[r2SCAN molecular dynamics] β-Si3N4(10-10), initially bare, with 2 N replaced by 3 O at 0.8 per nm², recoil ejection of O from the surface, kick along the outward normal to the O atom, which has 2 O-Si bonds to the surface and is outermost, 1.32 nm² cell at 0 K (remark: not checked against measurements; from the kinematics of one elastic head-on hit from behind, so not a sputtering threshold): minimum He ion energy needed to transfer the threshold recoil energy = 14.4 eV, minimum Ne ion energy needed to transfer the threshold recoil energy = 9.32 eV, minimum Ar ion energy needed to transfer the threshold recoil energy = 11.3 eV, minimum Kr ion energy needed to transfer the threshold recoil energy = 17.1 eV, minimum Xe ion energy needed to transfer the threshold recoil energy = 23.8 eV, minimum incident electron energy to transfer the threshold recoil energy = 63.2 keV
[HSE06 on r2SCAN geometries] amorphous In-Ga-Zn-O (In:Ga:Zn = 2:1:3), O atom (bonded to 2 In and 2 Zn; to 3 In and 1 Zn without the defect; 3.87 Å from the defect) at an O vacancy (charge +2; the missing O was bonded to 1 In and 3 Zn; nearest metals Zn at 1.9 Å, Zn at 2.1 Å, In at 2.5 Å, Zn at 2.6 Å and Zn at 3.1 Å) (remark: such values missed their lab check; a learned potential made the glass): ¹⁷O quadrupole coupling C_Q (eQV_zz/h) = 3.07 MHz